With DFT (PBEsol), we obtain for Ge2 Pd1 Pt1 (Pmc2₁, No. 26) a DOS within ~0.4 eV of EF of 0.271 states/eV per atom. With DFT (PBEsol), we obtain for Co2 Ge1 Ni2 Si3 (P1, No. 1) (2 + 2 superlattice) a DOS within ~0.4 eV of EF of 0.339 states/eV per atom. Calculations on AgCuNiSn (Pm) (4 + 4 superlattice) with DFT (PBEsol) yield a DOS within ~0.4 eV of EF of 0.465 states/eV per atom. With DFT (r2SCAN), we obtain for S2 Se2 Ta1 W1 (P6̄m2, No. 187) (2 + 2 superlattice) (remark: doubtful) a DOS within ~0.4 eV of EF of 0.370 states/eV per atom. With AM05, we obtain for In1 S1 Se1 Ta1 (Pmm2, No. 25) (1 + 1 superlattice) a DOS within ~0.4 eV of EF of 0.369 states/eV per atom. With DFT (r2SCAN), we obtain for Au2 Ge1 Lu2 Sn1 (P3m1, No. 156) (1 + 1 superlattice) a DOS within ~0.4 eV of EF of 0.140 states/eV per atom. With DFT (r2SCAN), we obtain for La2SbO2 (I4/mmm) (remark: doubtful) a DOS within ~0.4 eV of EF of 0.172 states/eV per atom. Calculations on C15 MgZn₂ with DFT (r2SCAN) yield a DOS within ~0.4 eV of EF of 0.235 states/eV per atom. Calculations on Co4 Ti1 W1 (F4̄3m, No. 216) with DFT (PBE) yield a DOS within ~0.4 eV of EF of 1.612 states/eV per atom, a spin polarization around the Fermi energy of -9.79 % and a max. atomic spin moment ms of 0.412 μB. Calculations on WAlB MAB phase with DFT (PBE) yield a DOS within ~0.4 eV of EF of 0.210 states/eV per atom. Calculations on C4 Hf1 Nb1 Si2 (P3m1, No. 156) (1 + 1 superlattice) with PW91 yield a DOS within ~0.4 eV of EF of 0.298 states/eV per atom. With PW91, we obtain for SnSb (P6/mmm) (1 + 1 superlattice) a DOS within ~0.4 eV of EF of 0.544 states/eV per atom. With DFT (PBEsol), we obtain for Cu2 Ir1 Ni1 (P3m1, No. 156) a DOS within ~0.4 eV of EF of 0.991 states/eV per atom, a spin polarization around the Fermi energy of -22.14 % and a max. atomic spin moment ms of 0.611 μB. Calculations on WSiC2 (I-42d) with DFT (PBE) yield a DOS within ~0.4 eV of EF of 0.571 states/eV per atom. Calculations on ordered Sr₀.₅Ca₀.₅ (Pmmn, No. 59) (2 + 2 superlattice) with DFT (PBE) yield a DOS within ~0.4 eV of EF of 1.200 states/eV per atom. With WC, we obtain for Ag1 Au1 Cu1 In1 (Pmm2, No. 25) (1 + 1 superlattice) a DOS within ~0.4 eV of EF of 0.288 states/eV per atom. With DFT (PBEsol), we obtain for Fe1 P1 Ru1 Si1 (Pm, No. 6) (1 + 1 superlattice) a DOS within ~0.4 eV of EF of 0.588 states/eV per atom, a spin polarization around the Fermi energy of -15.49 % and a max. atomic spin moment ms of 0.685 μB. Calculations on PdNiSi2 (Pmmn) with DFT (PBEsol) yield a DOS within ~0.4 eV of EF of 0.279 states/eV per atom. Calculations on Ti6AlInC2 (Pmma) (2 + 2 superlattice) with DFT (r2SCAN) yield a DOS within ~0.4 eV of EF of 0.620 states/eV per atom. With WC, we obtain for Ni1 Pd2 Si4 Ti1 (Pm, No. 6) (remark: doubtful: the average over energy may be far from the value at the Fermi level itself, and can even change the other way) a DOS within ~0.4 eV of EF of 0.516 states/eV per atom. Calculations on Au2 Cu1 In3 Pd1 Sn1 (Pmm2, No. 25) (1 + 1 superlattice) with DFT (PBEsol) yield a DOS within ~0.4 eV of EF of 0.356 states/eV per atom. Calculations on Co2 Sn1 V1 (Fm3̄m, No. 225) with rSCAN (remark: doubtful) yield a DOS within ~0.4 eV of EF of 0.612 states/eV per atom and a spin polarization around the Fermi energy of 97.70 %. Calculations on ordered Sn₀.₅Ge₀.₅ (R3̄m, No. 166) with DFT (PBEsol) yield a DOS within ~0.4 eV of EF of 0.190 states/eV per atom. Calculations on C4 Nb1 Si2 Ta1 (P3m1, No. 156) (1 + 1 superlattice) with WC yield a DOS within ~0.4 eV of EF of 0.369 states/eV per atom. With SCAN, we obtain for C2 Ti1 V1 W2 (Pm, No. 6) a DOS within ~0.4 eV of EF of 0.428 states/eV per atom. With DFT (PBEsol), we obtain for Al4 Nb1 Ru2 Ti1 (P4̄m2, No. 115) a DOS within ~0.4 eV of EF of 0.408 states/eV per atom. With optB88-vdW, we obtain for C1 Hf1 Mo1 N1 (P3̄m1, No. 164) (4 + 4 superlattice) a DOS within ~0.4 eV of EF of 0.550 states/eV per atom. Calculations on Co2 Ge1 Ni1 Pd1 Si3 (Pm, No. 6) (1 + 1 superlattice) with DFT (PBEsol) yield a DOS within ~0.4 eV of EF of 0.337 states/eV per atom. With DFT (r2SCAN), we obtain for Nb3In (Pm-3n) a DOS within ~0.4 eV of EF of 1.249 states/eV per atom. Calculations on Nb2Ta2S3Te3Se2 (P3m1) with vdW-DF yield a DOS within ~0.4 eV of EF of 0.755 states/eV per atom. Calculations on Ni2Pd2SiGe3 (Pm) (2 + 2 superlattice) with DFT (r2SCAN) yield a DOS within ~0.4 eV of EF of 0.295 states/eV per atom. Calculations on hcp Hf (P6₃/mmc, No. 194) with DFT (PBEsol) yield a DOS within ~0.4 eV of EF of 0.883 states/eV per atom, a Drude ħω_p (rms average over x, y and z) of 4.255 eV, an intraband plasma energy for polarisation parallel to the basal plane of 4.172 eV, a c-axis Drude plasma frequency of 4.418 eV, a direction-averaged ρλ of 13.59 10⁻¹⁶ Ω m² and a ρλ figure of merit for basal-plane transport of 15.12 10⁻¹⁶ Ω m².